Calculated properties

A (114)-oriented surface of ordered MgTe0.75Se0.25 (space group #115) was studied in the study of adsorption in HSE06 (starting from r2SCAN+rVV10's structures), where its energy of adsorption of CO from the Heyd–Scuseria–Ernzerhof (HSE06) functional equals -0.40 eV.
The (100) surface of GeSiO4 (space group I-4) was studied in the study of adsorption in HSE06 (starting from r2SCAN's structures), where its energy of adsorption of CO from the Heyd–Scuseria–Ernzerhof (HSE06) functional equals -0.13 eV.
The (010) surface of Ag2ZnSiO4 (space group Pc) was studied in the study of adsorption in HSE06 (starting from r2SCAN's structures), where its energy of adsorption of CO from the Heyd–Scuseria–Ernzerhof (HSE06) functional equals -0.50 eV.
Within the study of adsorption in HSE06 (starting from r2SCAN+rVV10's structures), a (001)-oriented surface of lithium copper chloride LiCuCl4 (space group #14) is found to have an energy of adsorption of CO from the Heyd–Scuseria–Ernzerhof (HSE06) functional of 0.01 eV.
The (10-1) surface of Hf2ZrC2 (space group C2/m) was studied in the study of adsorption in HSE06 (starting from r2SCAN's structures), where its energy of adsorption of CO from the Heyd–Scuseria–Ernzerhof (HSE06) functional equals -3.937 eV.
Within the study of adsorption in HSE06 (starting from r2SCAN's structures), a (212)-oriented surface of hafnium nitride Hf7N8 (space group #2) is found to have an energy of adsorption of CO from the Heyd–Scuseria–Ernzerhof (HSE06) functional of -1.046 eV.
A (001)-oriented surface of scheelite strontium tungstate was studied in the study of adsorption in HSE06 (starting from r2SCAN's structures), where its energy of adsorption of CO from the Heyd–Scuseria–Ernzerhof (HSE06) functional equals -0.21 eV, its energy of adsorption of H2O from the Heyd–Scuseria–Ernzerhof (HSE06) functional equals -0.68 eV and its HSE06-calculated ΔΔE_ads(CO − H2O) equals 0.47 eV.
Within the study of adsorption in HSE06 (starting from r2SCAN's structures), a (011)-oriented surface of iridium silicide Ir3Si4 (space group #62) is found to have an energy of adsorption of CO from the Heyd–Scuseria–Ernzerhof (HSE06) functional of -1.262 eV.